Computed values

| crystal | system | functional | remark | result |
|---|---|---|---|---|
| GaP (space group F-43m) doped with 3.9×10²⁰ cm⁻³ Si occupying 1.56% of the P sublattice | neutral dopants in a periodic supercell, undoped r2SCAN lattice parameters, without SOC | TASK on r2SCAN geometries | the same calculation in HSE06 missed its lab check | plasma effective mass of holes (undoped host, rigid bands, same carrier density) 0.423 m_0; unscreened plasma frequency ħω_p (rigid-band model of the undoped host, same hole density) 1.12 eV |
| InAlP2 (P-4m2) with 3.12% of the P sites occupied by Te (6.8×10²⁰ cm⁻³) | ordered alloy, periodic dopants in charge state q = 0, undoped lattice parameters from r2SCAN, w/o SOC | DFT-r2SCAN | the same calculation in HSE06 missed its lab check | m*_opt (undoped host, rigid bands, same electron concentration) 0.429 m_0; rigid-band unscreened plasma energy of the pristine host at equal electron density 1.48 eV |
| Sb-substituted Si3Ge (P-4m2, 1.56% of Ge atoms replaced, dopant density 1.9×10²⁰ cm⁻³) | ordered alloy, periodic dopants in charge state q = 0, undoped lattice parameters from r2SCAN, w/o SOC | LAK on r2SCAN geometries | the same calculation in HSE06 missed its lab check | m*_opt (undoped host, rigid bands, same electron concentration) 0.443 m_0; rigid-band unscreened plasma energy of the pristine host at equal electron density 0.766 eV |
| BAs (F-43m) with a substitutional beryllium concentration of 2.3×10²¹ cm⁻³ (6.25% of the boron sublattice) | neutral dopants in a periodic supercell, undoped r2SCAN lattice parameters, without SOC | TASK on r2SCAN geometries | the same calculation in HSE06 missed its lab check | plasma effective mass of holes (undoped host, rigid bands, same carrier density) 0.342 m_0; unscreened plasma frequency ħω_p (rigid-band model of the undoped host, same hole density) 3.03 eV |
| anatase TiO2 (I41/amd) containing 4.6×10²⁰ cm⁻³ substitutional H on O sites (0.781% site fraction) | neutral dopants in a periodic supercell, undoped r2SCAN lattice parameters, without SOC | TASK on r2SCAN geometries | the same calculation in HSE06 missed its lab check | m*_opt (undoped host, rigid bands, same electron concentration) 0.811 m_0; rigid-band unscreened plasma energy of the pristine host at equal electron density 0.881 eV |
| GaP (F-43m) with a substitutional silicon concentration of 1.5×10²¹ cm⁻³ (6.25% of the phosphorus sublattice) | neutral dopants in a periodic supercell, undoped r2SCAN lattice parameters, without SOC | TASK on r2SCAN geometries | the same calculation in HSE06 missed its lab check | plasma effective mass of holes (undoped host, rigid bands, same carrier density) 0.461 m_0; unscreened plasma frequency ħω_p (rigid-band model of the undoped host, same hole density) 2.15 eV |
| GaP (space group F-43m) doped with 3.9×10²⁰ cm⁻³ Si occupying 1.56% of the Ga sublattice | neutral dopants in a periodic supercell, undoped r2SCAN lattice parameters, without SOC | LAK on r2SCAN geometries | the same calculation in HSE06 missed its lab check | m*_opt (undoped host, rigid bands, same electron concentration) 0.400 m_0; rigid-band unscreened plasma energy of the pristine host at equal electron density 1.15 eV |